Calculated properties

formula, space group, system, functional, result
Zn2SSe, No. 156, "(11-20) slab, film 3.9 angstroms in thickness", HSE06@PBE, calculated min. direct gap 3.938 eV
W (tungsten), -, "(111) slab, film 7.3 angstroms in thickness", DFT (PBEsol), mean nearest-neighbour distance 2.584 Å; distance between the top and bottom atomic planes of the slab 5.876 Å; minimum distance between any two atoms 2.514 Å
H2ZnO2, P-3m1, "sheet, 4 layers", r2SCAN+D3(BJ), cleavage energy 0.66 J m-2
gallium aluminum arsenide Ga4Al3As7, No. 8, "neutral vacancy on the arsenic sublattice (site 4 of 7), periodic cell with 28 atoms", DFT (PBEsol), calculated largest eigenvalue gap in the neighborhood of the Fermi level 0.247 eV; calculated gap between the highest occupied and lowest unoccupied levels 0.000 eV